DFT results

When the (0001) surface of 3R-CaSi2 [R-3m] is calculated with DFT-r2SCAN, the surface energy is 1.21 J/m2.
We ran DFT-PBE on the (111) surface of SmRh [Pm-3m] and found that its surface energy is 1.18 J/m2.
When the (113) surface of Zr2Ir6Pt7Al5 [P4/mmm] is calculated with DFT-r2SCAN, the surface energy is 2.34 J/m2.
We ran r²SCAN+D4 on the (01-12) surface of CdI [P-3m1] and found that its surface energy is 0.17 J/m2.
When the (11-20) surface of Ag2BiTaO6 [R-3] is calculated with r²SCAN+rVV10, the surface energy is 0.84 J/m2.
We ran DFT-r2SCAN on the (001) surface of ZrVP [Pnma] and found that its surface energy is 2.39 J/m2.
We ran DFT-PBE on the (001) surface of Ba2Pt2Cd [Immm] and found that its surface energy is 0.46 J/m2.
When the (110) surface of Pd2CuSb [Fm-3m] is calculated with DFT-PBE, the surface energy is 0.81 J/m2.